Calculated properties

PBEsol+D3(BJ) run on trigonal Ge9Si2C (space group P3m1), substitutional P on the Si site (P_Si) (site 2 of 2), substituted fraction x = 1/6 finished: density of states within about 0.4 eV of the Fermi energy = 0.159 states/eV per atom
HSE06 run on Ba2Sr2Pd (space group P4/mmm), neutral H interstitial, 30-atom cell finished: density of states within about 0.4 eV of the Fermi energy = 0.647 states/eV per atom
HSE12s run on tetragonal Al7Sr2Si (space group P-4m2), neutral Al vacancy (V_Al) (site 4 of 5), 40-atom supercell finished: density of states within about 0.4 eV of the Fermi energy = 0.267 states/eV per atom
r2SCAN run on tetragonal GaMnCu2Se4 (space group I-42m), substitutional Zn on the Ga site (Zn_Ga), substituted fraction x = 1/4 finished: density of states within about 0.4 eV of the Fermi energy = 0.367 states/eV per atom, spin polarisation in the vicinity of the Fermi level = 65.05 %, total magnetic moment per cell = 15 μB, maximum local spin moment = 4.095 μB
HISS run on rhombohedral Ti3Zr2Hf2N7 (space group R3m) finished: density of states within about 0.4 eV of the Fermi energy = 0.292 states/eV per atom
r2SCAN run on tetragonal InNi6Ta (space group P4/mmm), substitutional Co on the Ni site (Co_Ni) (next to 2 In, 8 Ni and 2 Ta), substituted fraction x = 1/24 finished: density of states within about 0.4 eV of the Fermi energy = 0.603 states/eV per atom
r2SCAN+SOC run on cubic ordered W0.75Mo0.25 (space group Fm-3m) (remark: doubtful) finished: density of states within about 0.4 eV of the Fermi energy = 0.498 states/eV per atom
HSE06 run on orthorhombic Zn2MoHf2 (space group Cmmm), substitutional Ti on the Mo site (Ti_Mo), substituted fraction x = 1/7 finished: density of states within about 0.4 eV of the Fermi energy = 0.506 states/eV per atom
r2SCAN run on Sc2TaRh9 (space group P4/mmm), neutral Sc vacancy, 48-atom cell finished: density of states within about 0.4 eV of the Fermi energy = 0.851 states/eV per atom
r2SCAN+D4+SOC run on rhombohedral InAg5 (space group R32), substitutional Mg on the In site (Mg_In), substituted fraction x = 1/4 (remark: doubtful) finished: density of states within about 0.4 eV of the Fermi energy = 0.248 states/eV per atom
r2SCAN+SOC run on orthorhombic Sn3PtNb12 (space group Pmmm), neutral Nb vacancy (V_Nb) (site 1 of 5), 32-atom supercell finished: density of states within about 0.4 eV of the Fermi energy = 0.895 states/eV per atom
PBEsol run on tetragonal NiNbSi (space group P4/nmm), substitutional In on the Si site (In_Si), substituted fraction x = 1/8 finished: density of states within about 0.4 eV of the Fermi energy = 0.715 states/eV per atom